First-principles data

We ran DFT-r2SCAN on CdNa2I4 (Cmmm) and found that its lowest zone-center optical phonon frequency (negative if imaginary) is 38.80 cm^-1, its mean electronic dielectric constant ε_∞ is 3.572 and its polarization-averaged long-wavelength refractive index is 1.890.
We ran PBEsol+DMFT on CuBiO4 (Cmmm) (under biaxial strain of +0.5% in the (001) plane) and found that its largest persistent d-electron local moment in the paramagnet is 0.334 Bohr magnetons, its largest unscreened (instantaneous) d-shell local moment is 0.990 Bohr magnetons and its quasiparticle mass enhancement is 1.532.
When Cd6Zn2SSe7 (P3m1) (+3% biaxial strain in the (0001) plane) is calculated with BEEF-vdW, the V/N is 29.5 Å^3/atom.
We ran DFT-HSE06 on CoSc4 (I4/m) (+1% (100) biaxial strain, out-of-plane dimension fixed) and found that its calculated VBM–CBM gap is 0.00 eV.
When Al6Zn2Au (P-62m) is calculated with DFT-r2SCAN, the phonon-limited in-plane resistivity ρ_ab at 300 K is 18.38 μΩ cm, the c-axis ρ_e-ph at 300 K is 11.06 μΩ cm, the electron-phonon coupling constant λ is 0.619 and the electron mean free path (EMFP) at 300 K is 8.403 nm.
We ran DFT-HSE06 on MgCa3F8 (Immm) and found that its calculated minimum direct energy gap is 8.925 eV.
We ran DFT-HSE06 on SnTa5 (Cmmm) and found that its V/N is 18.4 Å^3/atom.
When ZrTa5Pd2Zn4 (I4/mmm) is calculated with DFT-PBEsol (remark: doubtful: the cell and its end members may not have kept one structure), the mixing energy relative to Zr3PdZn2 and Ta3PdZn2 in the P4/mmm structure is 7.662 meV/atom.
We ran DFT-r2SCAN on AuV4 (I4/m) (in the Ta4Au lattice) and found that its avg. NN distance r_NN is 2.720 Å and its mean bond length between the V site and its 14 nearest neighbours is 3.036 Å.
We ran DFT-r2SCAN on ordered Ge0.5Si0.5O2 (Cmmm) (under biaxial strain of -1% in the (001) plane) and found that its largest Ge–ligand distance in the first coordination shell is 1.894 Å and its strain perpendicular to the (001) plane is 0.583 %.
We ran PET-OMat-S (machine-learned potential) on GaInCa2N2 (P4mm) and found that its elastic stiffness c44 is 52.36 GPa, its Poisson's ratio from the Hill-averaged bulk and shear moduli is 0.229, its polycrystalline P-wave velocity is 5.433 km s⁻¹, its polycrystalline transverse sound velocity is 3.223 km s⁻¹ and its Debye characteristic temperature from elastic data is 409.3 K.
We ran HSEsol on Ag4Au3PdSc4 (Imm2) and found that its V/N is 17.7 Å^3/atom.